Within r²SCAN+rVV10, tetragonal SrCaPbSe3 (I4mm) (temperature: 300) is found to have a c-axis lattice thermal conductivity at 300 K from the Boltzmann transport equation with r2SCAN of 1.90 W/m·K.

monoclinic HgZn4Te5 (P21) was studied in r²SCAN+rVV10, where its density equals 6.24 g/cm³, its energy above the convex hull of competing phases equals 8 meV/atom and its E_coh per atom equals 2.45 eV atom⁻¹.

Within r2SCAN, a (11-22) slab of trigonal KTaO2F (P3121) is found to have a surface energy σ of 0.73 J m⁻².

BaMnFeF7 (P21/c) was studied in r²SCAN+U, where its calculated bandgap energy equals 1.80 eV.

Within r2SCAN, a (100) slab of cubic Sc3ZrN4 (Pm-3m) is found to have a surface energy σ of 1.47 J m⁻².

Within HSE06, rhombohedral MgAs2Te2Se2 (R-3m) is found to have a calculated smallest valence-to-conduction band separation at the same k-point of 1.19 eV.

cubic NaMg6GaO8 (Fm-3m) was studied in r²SCANh, where its net spin moment equals 0.00 Bohr magnetons per atom.

Within r2SCAN, a (110) slab of tetragonal MgAuAl (P4/nmm) is found to have a surface energy σ of 0.87 J m⁻².

Within r²SCAN+U, a (110) slab of perovskite manganese metastannate (Pnma) is found to have a surface energy σ of 1.28 J m⁻².

Within r2SCAN, Sc2W3O12 (Pbcn) is found to have a shear modulus μ of 25 GPa and a Young's modulus of 61 GPa.

Ti3GeO (Cmcm) was studied in r2SCAN, where its energy above the convex hull of competing phases equals 6 meV/atom and its total DOS at the Fermi energy equals 0.46 per eV per atom.

tetragonal PaSn4 (I4/m) was studied in PBEsol, where its formation energy equals -0.17 eV atom⁻¹.

rhombohedral ZrIBr (R-3m) was studied in r²SCAN+rVV10, where its formation energy equals -1.24 eV atom⁻¹.

hexagonal AcHgIn (P63mc) was studied in r²SCAN+rVV10, where its formation energy equals -0.66 eV atom⁻¹.

A (111) slab of spinel zinc rhodium oxide was studied in r2SCAN, where its surface energy σ equals 1.75 J m⁻².

Sr3Ca3HfSn5O18 (P21/m) was studied in HSE06, where its density equals 6.27 g/cm³ and its energy above the convex hull of competing phases equals 74 meV/atom.